Calculated properties

Formula & System & Theory & Remark & Result \\
\hline
defect complex V_O + 2 H near the heterointerface of an amorphous SiO2 film on amorphous InGaZnO4 & 0.8 Å into the a-InGaZnO4 from interface 1 & hybrid DFT (HSE06) & one site in one model; a lower structure may be missing; the passivant doesn't stay bonded at the defect; not checked against measurements & energy required to remove 2 H as free atoms, with the charge staying at +2 5.88 eV \\
defect complex V_O + 2 H near the heterointerface of an amorphous Al2O3 film on amorphous InGa3Zn2O8 & 1.1 Å into the a-InGa3Zn2O8 from interface 1 & hybrid DFT (HSE06) & one site in one model; a lower structure may be missing; includes a wider rearrangement of the stack; not checked against measurements & energy required to remove 2 H as free atoms, with the charge staying at +2 5.13 eV; E_bind(2 H) referenced to free atoms, positive for binding, at EF = EC of a-InGa3Zn2O8 5.13 eV \\